Sr2MgGe2O7 (space group P-421m, tetragonal); the study of doping limits (r2SCAN, against HSE06's band edges); n-type doping limit below the conduction-band bottom 0.35 eV; p-type doping limit above the valence-band top 2.03 eV; lower doping limit 0.35 eV
Ga31AlO48 (space group R3, rhombohedral); B3LYP; volume 9.8 Å³ per atom